compound & symmetry & theory & result \\
\hline
Eu$_{6}$Pt$_{2}$Au & P-31m, trigonal & LDA (VWN) & magnetic moment 4.65 μB/atom \\
TaCr$_{5}$ & Cmmm, orthorhombic & SevenNet-l3i5 (machine-learned potential) & formation energy 0.06 eV/atom \\